First-principles data

Crystal  Space group  Case  Functional  Remark  Result
TiCuNiGa  F-43m  -  HSE06 hybrid DFT  -  DOS near E_F (about ±0.2 eV) 0.273 states/eV per atom; avg. Fermi velocity v_F 4.852 10⁵ m/s
Ir2InB  Cmcm  uniaxial strain ∥ [010]: -1%  r2SCAN meta-GGA  doubtful: the average over energy may be far from the value at the Fermi level itself, and can even change the other way  DOS near E_F (about ±0.2 eV) 0.292 states/eV per atom
Ta2CoPt2CuAl2  P-4m2  -  r2SCAN meta-GGA  -  DOS near E_F (about ±0.2 eV) 0.518 states/eV per atom; spin polarization around the Fermi energy -24.88 %; maximum site-projected spin moment 1.605 μ_B
Ru2IrO6  P-3m1  -  DFT-LDA  -  DOS near E_F (about ±0.2 eV) 0.353 states/eV per atom
Pt2PdSi2  P4/mbm  -  AM05  -  DOS near E_F (about ±0.2 eV) 0.139 states/eV per atom
VNi3Se4  P-42m  under biaxial strain of -1% in the (001) plane  optB88-vdW  -  DOS near E_F (about ±0.2 eV) 1.053 states/eV per atom
Au3Zn  Immm  constrained to the Au3Al lattice  GGA-PBEsol  -  DOS near E_F (about ±0.2 eV) 0.269 states/eV per atom; avg. Fermi velocity v_F 10.70 10⁵ m/s
ZrTaSTe3  P3m1  under biaxial strain of +3% in the (0001) plane  r2SCAN+rVV10  -  DOS near E_F (about ±0.2 eV) 0.644 states/eV per atom
Sn2SeTe  Pmn2_1  constrained to the Ge2SeTe lattice  SCAN  -  DOS near E_F (about ±0.2 eV) 0.065 states/eV per atom
Ta2Nb3Ti2  R-3m  on the lattice of Ta2W3Ti2  HSE06 hybrid DFT  -  DOS near E_F (about ±0.2 eV) 1.259 states/eV per atom
PtB  R-3m  -  r2SCAN meta-GGA  -  DOS near E_F (about ±0.2 eV) 0.170 states/eV per atom; avg. Fermi velocity v_F 4.157 10⁵ m/s
MgHg2ZnO4  Pmm2  -  HSE06+D3(BJ)  -  DOS near E_F (about ±0.2 eV) 0.051 states/eV per atom
NbMoPtNi  Pmmm  -  GGA-PBEsol  -  DOS near E_F (about ±0.2 eV) 0.787 states/eV per atom; avg. Fermi velocity v_F 3.817 10⁵ m/s
CoNi3Se4  P-43m  -  DFT-LDA  -  DOS near E_F (about ±0.2 eV) 0.842 states/eV per atom; spin polarization around the Fermi energy 19.41 %; polycrystalline shear modulus in the Voigt-Reuss-Hill approximation 22.45 GPa; E_Hill 58.91 GPa; elastic stiffness coefficient c11 84.80 GPa; elastic stiffness coefficient c12 35.97 GPa
Nb3MoCo3Al  P-6m2  -  r2SCAN meta-GGA  -  DOS near E_F (about ±0.2 eV) 0.800 states/eV per atom
AgInVF6  F-43m  -  SCAN  -  DOS near E_F (about ±0.2 eV) 0.907 states/eV per atom; spin polarization around the Fermi energy 100 %; maximum site-projected spin moment 1.028 μ_B